DFT results

| Crystal | Symmetry | System | Theory | Remark | Highest phonon wavenumber at q = 0 (without LO–TO splitting) [cm^-1] |
|---|---|---|---|---|---|
| Al2GaAs2Sb | I-4m2, tetragonal | - | LDA | without LO-TO splitting | 371 |
| Ti5Te | C2/m, monoclinic | on the lattice of Zr5Te | PBEsol | without LO-TO splitting | 210 |
| A15 PbV3 | - | - | PET-OMat-S (machine-learned potential) | without LO-TO splitting | 229 |
| MoBa3O6 | R-3, rhombohedral | - | PET-OMat-S (machine-learned potential) | without LO-TO splitting | 678 |
| spinel Ni2GeO4 | - | at 8 GPa | HSE12s | without LO-TO splitting | 839 |
| Zn2CdTe3 | Cmc21, orthorhombic | - | PET-MAD-S 1.6 (machine-learned potential) | without LO-TO splitting | 189 |
| ordered Ga0.625Al0.375P | P3m1, trigonal | - | PET-OMat-S (machine-learned potential) | without LO-TO splitting | 450 |
| ordered Cd0.2Zn0.8O | R3m, rhombohedral | +1% biaxial strain in the (0001) plane | PBEsol | without LO-TO splitting | 558 |
| rock salt MgSe | - | +3.6% uniaxial strain along [001], other dimensions held | r2SCAN+D3(BJ) | without LO-TO splitting | 198 |
| InAlCl6 | C2 | +0.5% biaxial strain in the (001) plane | rVV10 | without LO-TO splitting | 346 |
| Cd3Zn2STe4 | Cm | -3.6% biaxial strain in the (010) plane | PET-MAD-S 1.6 (machine-learned potential) | without LO-TO splitting | 303 |
| Mo2Nb | P4/nmm, tetragonal | - | PBEsol | without LO-TO splitting | 260 |
| RhTeS2 | C2/m, monoclinic | +2.4% biaxial strain in the (001) plane, other dimensions held | PBEsol | without LO-TO splitting | 343 |
| Rb4SSe | P4/mmm | +1% biaxial strain in the (001) plane | HSE06 | without LO-TO splitting | 151 |
| ordered MgS0.5Se0.25Te0.25 | I-42m, tetragonal | - | MACE-MPA-0 (machine-learned potential) | without LO-TO splitting | 288 |
| BaAu2Si2 | I4/mmm | - | PBEsol | without LO-TO splitting | 313 |